Pr6Fe13Pb (space group I4/mcm) by r2SCAN -> average Bader volume per Pr atom 25.9 Å³, average Bader volume per Fe atom 15.3 Å³, average Bader volume per Pb atom 43.6 Å³